formerly bare AlN(10-10) after exchanging 4.3 N per nm² for F at 3 F per N (0.93 nm² surface cell) was studied in r2SCAN+rVV10 (remark: a rebuilt layer, which a real surface needn't reach), where its ⟨q<sub>Bader</sub>⟩ before modification, surface Al sites taking up 1 added F equals 2.48 e, its q_Al from Bader analysis, averaged over surface Al with 1 bonded added F, after modification equals 2.52 e, its average backbond length to N before the modification for surface Al bound to 1 of the added F (intact backbonds only) equals 1.866 angstrom and its mean d(Al–N) of intact back bonds, post-modification, surface Al with 1 added F equals 1.856 angstrom.